Calculated properties

crystal  symmetry  case  functional  remark  result
amorphous In-Ga-Zn oxide (In:Ga:Zn = 1:1:4)  -  O atom (neighbours In at 2.15 Å (which has 6 O), In at 2.19 Å (6 O), In at 2.36 Å (6 O), Zn at 2.39 Å (5 O)), defect-free, quenched sample 4  HSE06 ΔSCF on r2SCAN geometries  not checked against measurements; a learned potential made the glass  core-level O 1s binding-energy shift (relative to its element's mean in the defect-free film) -0.17 eV
HfO2/SiO2 on Si(110)  -  O atom (bonded to 1 Si at 1.62 Å and 1 Hf at 1.95 Å with an angle of 143°; 2.0 Å into the amorphous SiO2 from the SiO2/HfO2 interface nearest the channel's upper face) in a stack  r2SCAN ΔSCF on HSE06 geometries  atoms' shifts narrowly missed their lab check; one small model of the interface  core-level O 1s binding-energy shift (relative to the mean line inside the amorphous SiO2 on the channel's upper face) -1.03 eV
amorphous InGaZnO4 of low density (5.53 g/cm³)  -  O atom (neighbours Ga at 1.87 Å (which has 4 O), Zn at 1.95 Å (3 O), Zn at 2.05 Å (4 O), In at 2.38 Å (6 O); 3.64 Å from the defect) at an O vacancy holding one H (charge -1; as H on metal; the missing O was bonded to 1 Ga and 2 Zn; nearest metals Ga at 1.8 Å, Zn at 2.1 Å, Zn at 2.6 Å, In at 2.9 Å and Ga at 3.1 Å)  LAK ΔSCF on r2SCAN geometries  not checked against measurements; a learned potential made the glass; the structure isn't a minimum in HSE06; it may ionize in a larger cell; metals trap two of the electrons, and in HSE06 such forms are almost never as stable as charge +1; includes a lasting rearrangement of the glass; without the cell's charged background, about 0.2 eV higher per unit of positive charge  core-level O 1s binding-energy shift (relative to its element's mean in the defect-free film) 0.44 eV
BN  #216  vacant nitrogen site adjacent to an oxygen substitutional on nitrogen, charge 0, atom: O with 3 B at 1.52 to 1.53 Å, part of the defect  HSE06 ΔSCF on r2SCAN geometries  such values missed their lab check  core-level O 1s binding-energy shift (relative to O on N's site at charge +1) -1.69 eV
non-crystalline In–Ga–Zn oxide with [In]:[Ga]:[Zn] = 2:1:1  -  O atom (neighbours Ga at 1.87 Å (which has 4 O), Ga at 1.92 Å (4 O), In at 2.15 Å (6 O)), no defects, quench #7  LAK ΔSCF on r2SCAN geometries  not checked against measurements; a learned potential made the glass  core-level O 1s binding-energy shift (relative to its element's mean in the defect-free film) 0.40 eV
amorphous In-Ga-Zn oxide (In:Ga:Zn = 1:4:1)  -  O atom (of a hydroxyl; neighbours In at 2.16 Å (which has 6 O), In at 2.45 Å (6 O); H at 0.970 Å; 0.97 Å from the defect) at interstitial H (charge +1; as a hydroxyl; nearest metals In at 2.5 Å, In at 2.7 Å, Ga at 3.0 Å, In at 3.2 Å and In at 3.3 Å)  r2SCAN ΔSCF  a learned potential made the glass; without the cell's charged background, about 0.2 eV higher per unit of positive charge  core-level O 1s binding-energy shift (relative to its element's mean in the defect-free film) 0.59 eV
amorphous Al₂O₃ film on amorphous InGaZn₄O₇  -  O atom (bonded to 1 H at 0.98 Å and 2 Al at 1.82 to 1.91 Å; bonded to the added H; 1.8 Å into the amorphous Al2O3 from the interface) at an O vacancy with added 2 H (charge +4; 1.6 Å into the amorphous Al2O3 from the interface) in a stack  r2SCAN ΔSCF on HSE06 geometries  atoms' shifts narrowly missed their lab check; one small model of the interface; includes a wider rearrangement of the stack; atoms move off their sites; the passivant doesn't stay bonded at the defect  core-level O 1s binding-energy shift (relative to the same atom without the defect) 4.27 eV
Al₂O₃ on GaAs(001) (Ga-term.)  -  O atom (bonded to 1 Al at 1.70 Å and 1 Ga at 1.79 Å with an angle of 121°; 0.4 Å into the GaAs from the interface) in a stack  r2SCAN ΔSCF on HSE06 geometries  atoms' shifts narrowly missed their lab check; one small model of the interface; includes this model's interface dipole  core-level O 1s binding-energy shift (relative to the mean line inside the amorphous Al2O3) -2.56 eV
SiO2 on Si(001)  -  O atom (bonded to 2 Si at 1.62 to 1.64 Å with an angle of 118°; 2.7 Å from the defect's centre; 4.8 Å into the amorphous SiO2 from the interface) at an O vacancy (charge 0; 3.1 Å into the amorphous SiO2 from the interface) in a stack  r2SCAN ΔSCF on HSE06 geometries  atoms' shifts narrowly missed their lab check; one small model of the interface  core-level O 1s binding-energy shift (relative to the mean line inside the amorphous SiO2 without the defect) -0.51 eV
amorphous indium zinc oxide with an atomic In:Zn ratio of 5:1  -  O atom (neighbours In at 2.17 Å (which has 5 O), In at 2.19 Å (6 O), In at 2.26 Å (5 O), In at 2.28 Å (5 O)), no defects, quench #1  LAK ΔSCF on r2SCAN geometries  not checked against measurements; a learned potential made the glass  core-level O 1s binding-energy shift (relative to its element's mean in the defect-free film) 0.29 eV
amorphous indium gallium oxide with an atomic In:Ga ratio of 3:1  -  O atom (neighbours Ga at 1.78 Å (which has 4 O), In at 2.15 Å (6 O), In at 2.15 Å (5 O); 3.81 Å from the defect) at interstitial H (charge -1; as H on metal; nearest metals In at 1.8 Å, In at 1.9 Å, Ga at 3.1 Å, In at 3.2 Å and In at 3.4 Å)  r2SCAN ΔSCF  not checked against measurements; a learned potential made the glass; usually not the lowest form at this charge; includes a lasting rearrangement of the glass; without the cell's charged background, about 0.2 eV higher per unit of positive charge  core-level O 1s binding-energy shift (relative to its element's mean in the defect-free film) -0.06 eV
m-HfO₂(010) between two W(110) contacts (5.6 extra O/nm²)  -  O atom (bonded to 3 Hf at 2.04 to 2.12 Å; 2.8 Å from the defect's centre; 4.5 Å into the monoclinic HfO2(010) from the electrode's outer plane) at Cl on O's site (2.1 Å into the monoclinic HfO2(010) from the electrode's outer plane) in a stack  r2SCAN ΔSCF  atoms' shifts narrowly missed their lab check; one small model of the interface; includes a wider rearrangement of the stack; atoms move off their sites  core-level O 1s binding-energy shift (relative to the same atom without the defect) -0.73 eV
α-cristobalite SiO₂(101) surface with 4.9 single silanol groups per nm²  -  O atom (in Cl3HOTa; bonded to H and Ta; accepting an H bond from O) of the adsorbed product of the step O-TaCl4* + H2O → O-TaCl3(OH)* + HCl (earlier: TaCl5 binds at O-H and loses Cl as HCl), adsorption density 0.61 nm⁻²  PBEsol ΔSCF on r2SCAN+rVV10 geometries  not checked against measurements; the product may have lower forms  core-level O 1s binding-energy shift (relative to O bonded to 2 H in gaseous H2O) -1.66 eV
SiO₂ on the (110) surface of Si₀.₇₅Ge₀.₂₅ constrained in plane to the silicon lattice  -  O atom (bonded to 2 Si at 1.62 Å with an angle of 147°; 1.6 Å from the defect's centre; 1.9 Å into the amorphous SiO2 from the interface) at a Si dangling bond (backed by two O and one Si) (charge 0; spin moment 1 μB; 1.4 Å into the amorphous SiO2 from the interface) in a stack  r2SCAN ΔSCF on HSE06 geometries  atoms' shifts narrowly missed their lab check; one small model of the interface; the mean of any spin-split line  core-level O 1s binding-energy shift (relative to the same atom without the defect) -0.09 eV
rock-salt MgO  -  hydrogen in an interstitial position adjacent to an aluminum substitutional on magnesium, charge 0, atom: O with 1 Al at 1.79 Å and 4 Mg at 2.00 to 2.26 Å, 1.8 Å from the defect  HSE06 ΔSCF on r2SCAN geometries  such values missed their lab check  core-level O 1s binding-energy shift (relative to the perfect crystal) -0.60 eV
4H-SiC/SiO₂ heterostructure formed on the polar faces (model no. 4)  -  O atom (bonded to 2 Si at 1.61 Å with an angle of 148°; 4.0 Å into the amorphous SiO2 from the interface at the C face (000-1) of 4H-SiC) in a stack  PBEsol ΔSCF on HSE06 geometries  atoms' shifts narrowly missed their lab check; one small model of the interface  core-level O 1s binding-energy shift (relative to the mean line inside the amorphous SiO2) 0.17 eV; initial-state part of the O 1s shift (relative to the mean line inside the amorphous SiO2) 0.14 eV; final-state (screening) part of the O 1s shift (relative to the mean line inside the amorphous SiO2) 0.03 eV